## gas-phase ligand exchange NbCp(CO)4 + AlH3 → NbH(CO)4 + AlH2Cp
transition-state theory with Eckart tunneling on PBE0-D3(BJ)//ωB97X-D3(BJ) results
remark: not checked against measurements; in ωB97M-V at 300 °C it's limited by the products' separation, so only an upper bound
base-10 logarithm of the limiting high-pressure rate constant k_∞ in cm³ molecule⁻¹ s⁻¹ at 100 °C: -37.6
base-10 logarithm of the limiting high-pressure rate constant k_∞ in cm³ molecule⁻¹ s⁻¹ at 200 °C: -31.1
base-10 logarithm of the limiting high-pressure rate constant k_∞ in cm³ molecule⁻¹ s⁻¹ at 300 °C: -26.8
base-10 logarithm of the limiting high-pressure rate constant k_∞ in cm³ molecule⁻¹ s⁻¹ at 400 °C: -23.7

## gas-phase ligand exchange between Al(CH3)2Cl and BBr3 to form Al(CH3)BrCl and BBr2CH3
transition-state theory with Eckart tunneling on r²SCAN-D4//ωB97X-D3(BJ) results
remark: not checked against measurements
base-10 logarithm of the limiting high-pressure rate constant k_∞ in cm³ molecule⁻¹ s⁻¹ at 100 °C: -17.1
base-10 logarithm of the limiting high-pressure rate constant k_∞ in cm³ molecule⁻¹ s⁻¹ at 200 °C: -16.8
base-10 logarithm of the limiting high-pressure rate constant k_∞ in cm³ molecule⁻¹ s⁻¹ at 300 °C: -16.5
base-10 logarithm of the limiting high-pressure rate constant k_∞ in cm³ molecule⁻¹ s⁻¹ at 400 °C: -16.2

## gas-phase reaction GaClF2 + HCl → GaCl2F + HF
transition-state theory with Eckart tunneling on CCSD(T)//ωB97X-D3(BJ) results
remark: the same calculation in ωB97M-V missed its lab check on rates; overstated, as the saddle lies below the reactants; its basis overbinds saddles with such heavy atoms, so the barrier is probably too low
base-10 logarithm of the limiting high-pressure rate constant k_∞ in cm³ molecule⁻¹ s⁻¹ at 100 °C: -10.1
base-10 logarithm of the limiting high-pressure rate constant k_∞ in cm³ molecule⁻¹ s⁻¹ at 200 °C: -10.6
base-10 logarithm of the limiting high-pressure rate constant k_∞ in cm³ molecule⁻¹ s⁻¹ at 300 °C: -11.0
base-10 logarithm of the limiting high-pressure rate constant k_∞ in cm³ molecule⁻¹ s⁻¹ at 400 °C: -11.2

## gas-phase ligand exchange between HfI4 and In(CH3)3 to form Hf(CH3)I3 and In(CH3)2I
transition-state theory with Eckart tunneling on ωB97M-V//ωB97X-D3(BJ) results
remark: not checked against measurements; overstated, as the saddle lies below the reactants
base-10 logarithm of the limiting high-pressure rate constant k_∞ in cm³ molecule⁻¹ s⁻¹ at 100 °C: -13.2
base-10 logarithm of the limiting high-pressure rate constant k_∞ in cm³ molecule⁻¹ s⁻¹ at 200 °C: -13.7
base-10 logarithm of the limiting high-pressure rate constant k_∞ in cm³ molecule⁻¹ s⁻¹ at 300 °C: -13.9
base-10 logarithm of the limiting high-pressure rate constant k_∞ in cm³ molecule⁻¹ s⁻¹ at 400 °C: -14.1